DFT results

- Y3Si5 in P-62c: r2SCAN E_p,mid/E_p,max of the three principal plasma energies 1, solar absorptivity of a planar surface 45 %, visible light transmittance of a film 10 nm thick 21 %, −ε′/ε″ (633 nm) 0.00, power reflection coefficient at 633 nm 57 %, polarization contrast in reflectance at 633 nm 4 points
- rhombohedral HoAu3Ga7 in No. 167: r2SCAN E_p,mid/E_p,max of the three principal plasma energies 1, solar absorptivity of a planar surface 35 %, visible light transmittance of a film 10 nm thick 12 %, −ε′/ε″ (633 nm) 0.11, power reflection coefficient at 633 nm 67 %, polarization contrast in reflectance at 633 nm 6 points